{"formula": "BaCu2SnS4", "sg": "P3121", "xc": "DFT-HSE06", "magnetic moment [μB per atom]": 0.00}
{"formula": "Ti6Ni16Ge7", "sg": "Fm-3m", "case": "(331) surface, no spin", "xc": "DFT (LDA)", "surface energy [J/m²]": 2.29}
{"formula": "Ca16Ge15SiO48", "sg": "P-1", "case": "(011) surface plane", "xc": "DFT-r2SCAN", "surface energy [J/m²]": 1.33}
{"formula": "Cu2CdSnSeS3", "sg": "Cm", "case": "(010) surface plane", "xc": "r2SCAN+rVV10", "remark": "on (010), S next to Cd, H to S", "barrier to splitting adsorbed H2S in the try's functional [eV]": 0.25, "transition-state energy for splitting H2S in the try's functional [eV]": -0.69}
{"formula": "Y2IrGe2", "sg": "C2/m", "xc": "DFT-r2SCAN", "magnetic moment [μB per atom]": 0.00}
{"formula": "NbGe2", "sg": "P6222", "case": "(11-21) surface", "xc": "DFT-r2SCAN", "adsorption energy of OH by r2SCAN [eV]": -1.36, "adsorption energy of OOH by r2SCAN [eV]": 2.03, "adsorption energy of OH less that of OOH by r2SCAN [eV]": -3.385}
{"formula": "GeSiS3", "sg": "P21/c", "xc": "DFT-r2SCAN", "bulk modulus [GPa]": 14}
{"formula": "BaPb2O2Te", "sg": "P21/m", "xc": "the study of doping limits (r2SCAN+rVV10, against HSE06's band edges)", "n-type doping limit below the conduction-band bottom [eV]": -0.02, "p-type doping limit above the valence-band top [eV]": 0.01}
{"formula": "Ca3Pd2Zn2As4", "sg": "P-3m1", "case": "(0001) surface", "xc": "DFT-r2SCAN", "remark": "on (0001), S next to Zn, H to As", "barrier to splitting adsorbed H2S in r2SCAN [eV]": 0.43, "barrier to splitting gaseous H2S in r2SCAN [eV]": 0.05, "energy of H2S's fragments side by side in r2SCAN [eV]": -0.01, "transition-state energy for splitting H2S in r2SCAN [eV]": 0.047}
{"formula": "clinopyroxene MgGeO3", "xc": "DFT-r2SCAN", "magnetic moment [μB per atom]": 0.00}
{"formula": "NaPt2Se3", "sg": "P63mc", "xc": "r2SCAN+rVV10", "volume [Å³ per atom]": 22.2}
{"formula": "Sc2Mg3Tl3", "sg": "P4/mmm", "xc": "DFT-r2SCAN", "density [g/cm³]": 7.04, "energy above competing phases [meV/atom]": 81, "cohesive energy [eV/atom]": 2.59, "states at Fermi level [per eV per atom]": 0.52}